Calculated properties

amorphous 1:2:1 indium-gallium-zinc oxide, O atom (bonded to 2 Ga and 1 Zn; 2.96 Å from the defect) at an O vacancy holding two H (charge 0; as two H on metals; the missing O was bonded to 1 Ga and 3 Zn; nearest metals Zn at 1.7 Å, Zn at 1.9 Å, Zn at 1.9 Å, Ga at 2.4 Å and In at 3.5 Å) | LAK on r2SCAN geometries (remark: such values missed their lab check; a learned potential made the glass; includes a lasting rearrangement of the glass) | ¹⁷O NMR quadrupolar coupling parameter C_Q 5.04 MHz
an isolated pair of neutral Li and S atoms, lowest electronic state found, relative to the separate atoms | scalar-relativistic CCSD(T) (remark: not checked against measurements) | interaction energy at a separation of 0.3 Å 569.7 eV | interaction energy at a separation of 0.35 Å 409.4 eV | interaction energy at a separation of 0.4 Å 297.1 eV | interaction energy at a separation of 0.45 Å 217.7 eV | interaction energy at a separation of 0.5 Å 161.4 eV | interaction energy at a separation of 0.6 Å 92.20 eV